Calculated properties

ZrReSe4 [#65] by LDA -> magnetic moment 0.14 μB per atom
Al5Mn2Sc [#139], under biaxial strain of +0.8% in the (001) plane by PBEsol -> magnetic moment 0.00 μB per atom
GaNi2Co [#123], under biaxial strain of -3% in the (001) plane by HSE06 -> magnetic moment 0.66 μB per atom
GaCd5Mn2 [#55], in the Mn2Zn5Ga lattice by PBEsol -> magnetic moment 0.55 μB per atom
Fe7Nb6 [#166], P = 4 GPa by HISS -> magnetic moment 1.25 μB per atom
Pd4Co [#139], parallel spin alignment by PBEsol -> magnetic moment 0.62 μB per atom
AmOBr, two-dimensional crystal, +1.5% in-plane biaxial strain by PBEsol -> magnetic moment 2.00 μB per atom
AuUCsTe3 [#63], under biaxial strain of +2.4% in the (010) plane by PBEsol+SOC -> magnetic moment 0.27 μB per atom